Simulation summary

- Na3AgU2Se6 (C2/m): r²SCAN+rVV10 mean Bader basin volume V_Bader of Na 9.5 Å^3, mean Bader basin volume V_Bader of Ag 20.8 Å^3, mean Bader basin volume V_Bader of U 20.6 Å^3, mean Bader basin volume V_Bader of Se 35.2 Å^3
- CsDy(C₂O₄)(SO₄)·H₂O (P2₁/c, #14): r²SCAN+rVV10 mean Bader basin volume V_Bader of Cs 35.6 Å^3, mean Bader basin volume V_Bader of Dy 13.0 Å^3, mean Bader basin volume V_Bader of H 1.7 Å^3, mean Bader basin volume V_Bader of C 4.9 Å^3, mean Bader basin volume V_Bader of S 3.4 Å^3, mean Bader basin volume V_Bader of O 15.8 Å^3
- AlBi₂Hf₆ (P6̄2m, #189): r²SCAN mean Bader basin volume V_Bader of Hf 19.2 Å^3, mean Bader basin volume V_Bader of Al 20.4 Å^3, mean Bader basin volume V_Bader of Bi 32.3 Å^3
- Bi₂Mg₂Y (P3̄m1, #164): r²SCAN+rVV10 mean Bader basin volume V_Bader of Y 19.5 Å^3, mean Bader basin volume V_Bader of Mg 7.9 Å^3, mean Bader basin volume V_Bader of Bi 53.8 Å^3
- AsCa₂GePt₆ (Pmmn, #59): r²SCAN mean Bader basin volume V_Bader of Ca 13.7 Å^3, mean Bader basin volume V_Bader of Pt 23.1 Å^3, mean Bader basin volume V_Bader of Ge 14.5 Å^3, mean Bader basin volume V_Bader of As 16.3 Å^3
- Si₃ThTi (P6₃/mmc, #194): r²SCAN mean Bader basin volume V_Bader of Th 21.5 Å^3, mean Bader basin volume V_Bader of Ti 10.8 Å^3, mean Bader basin volume V_Bader of Si 20.2 Å^3
- Ca₂O₅Se₂Ti₂ (C2/m, #12): r²SCAN mean Bader basin volume V_Bader of Ca 11.8 Å^3, mean Bader basin volume V_Bader of Ti 7.7 Å^3, mean Bader basin volume V_Bader of O 15.3 Å^3, mean Bader basin volume V_Bader of Se 29.4 Å^3
- C₁₄H₁₄CoO₇ (C2/c, #15): r²SCAN+rVV10 mean Bader basin volume V_Bader of Co 9.2 Å^3, mean Bader basin volume V_Bader of H 4.2 Å^3, mean Bader basin volume V_Bader of C 9.9 Å^3, mean Bader basin volume V_Bader of O 16.3 Å^3
- Cs₂O₇Pa₂Sr (I4/mmm, #139): r²SCAN mean Bader basin volume V_Bader of Cs 34.8 Å^3, mean Bader basin volume V_Bader of Sr 18.1 Å^3, mean Bader basin volume V_Bader of Pa 15.7 Å^3, mean Bader basin volume V_Bader of O 16.0 Å^3
- Al₃As₂CuSe₂ (P4̄m2, #115): r²SCAN mean Bader basin volume V_Bader of Cu 15.3 Å^3, mean Bader basin volume V_Bader of Al 7.1 Å^3, mean Bader basin volume V_Bader of As 37.9 Å^3, mean Bader basin volume V_Bader of Se 32.8 Å^3
- Co₁₅Cr₂Sc₂ (R3̄m, #166): r²SCAN mean Bader basin volume V_Bader of Sc 10.8 Å^3, mean Bader basin volume V_Bader of Cr 11.0 Å^3, mean Bader basin volume V_Bader of Co 12.7 Å^3
- Ca₂Ge₃Ni₄Ru (P4̄m2, #115): r²SCAN mean Bader basin volume V_Bader of Ca 12.7 Å^3, mean Bader basin volume V_Bader of Ni 14.9 Å^3, mean Bader basin volume V_Bader of Ru 19.0 Å^3, mean Bader basin volume V_Bader of Ge 18.5 Å^3
- Al₆Ga₅La₃ (Pmmn, #59): r²SCAN mean Bader basin volume V_Bader of La 23.3 Å^3, mean Bader basin volume V_Bader of Ga 27.1 Å^3, mean Bader basin volume V_Bader of Al 14.8 Å^3
- Co3Sn4 (C2/m): r²SCAN mean Bader basin volume V_Bader of Co 13.7 Å^3, mean Bader basin volume V_Bader of Sn 21.1 Å^3
- C₁₆H₁₇BrClNO₂ (P1̄, #2): r²SCAN+rVV10 mean Bader basin volume V_Bader of C 9.2 Å^3, mean Bader basin volume V_Bader of H 6.3 Å^3, mean Bader basin volume V_Bader of O 16.8 Å^3, mean Bader basin volume V_Bader of N 10.7 Å^3, mean Bader basin volume V_Bader of Br 38.5 Å^3, mean Bader basin volume V_Bader of Cl 27.4 Å^3
- 1:2 ordered perovskite Ba₃MgO₉Ta₂: r²SCAN mean Bader basin volume V_Bader of Ba 21.3 Å^3, mean Bader basin volume V_Bader of Mg 4.7 Å^3, mean Bader basin volume V_Bader of Ta 9.0 Å^3, mean Bader basin volume V_Bader of O 13.2 Å^3
- C₃H₆IN₃S₂ (C2/c, #15): r²SCAN+rVV10 mean Bader basin volume V_Bader of C 7.3 Å^3, mean Bader basin volume V_Bader of H 4.1 Å^3, mean Bader basin volume V_Bader of N 16.4 Å^3, mean Bader basin volume V_Bader of S 24.3 Å^3, mean Bader basin volume V_Bader of I 54.5 Å^3
- Cu₂Ge₄TiZr (P4mm, #99): r²SCAN mean Bader basin volume V_Bader of Zr 14.2 Å^3, mean Bader basin volume V_Bader of Ti 10.7 Å^3, mean Bader basin volume V_Bader of Cu 12.7 Å^3, mean Bader basin volume V_Bader of Ge 18.8 Å^3
- PbSO4 (Pnma): r²SCAN mean Bader basin volume V_Bader of Pb 21.4 Å^3, mean Bader basin volume V_Bader of S 3.5 Å^3, mean Bader basin volume V_Bader of O 15.6 Å^3
- TiW₇ (Im3̄m, #229): r²SCAN mean Bader basin volume V_Bader of Ti 9.3 Å^3, mean Bader basin volume V_Bader of W 16.7 Å^3
- Br₆CsLi₂Tl (P1, #1): r²SCAN+rVV10 mean Bader basin volume V_Bader of Cs 39.1 Å^3, mean Bader basin volume V_Bader of Li 4.0 Å^3, mean Bader basin volume V_Bader of Tl 19.6 Å^3, mean Bader basin volume V_Bader of Br 39.0 Å^3
- Pu3Au4Al2 (C2/m): r²SCAN mean Bader basin volume V_Bader of Pu 21.5 Å^3, mean Bader basin volume V_Bader of Au 28.3 Å^3, mean Bader basin volume V_Bader of Al 10.4 Å^3
- RhZnZr₆ (R3̄, #148): r²SCAN mean Bader basin volume V_Bader of Zr 18.9 Å^3, mean Bader basin volume V_Bader of Rh 27.7 Å^3, mean Bader basin volume V_Bader of Zn 23.1 Å^3
- AlNiTh (P6̄2m, #189): r²SCAN mean Bader basin volume V_Bader of Th 22.9 Å^3, mean Bader basin volume V_Bader of Ni 20.6 Å^3, mean Bader basin volume V_Bader of Al 14.6 Å^3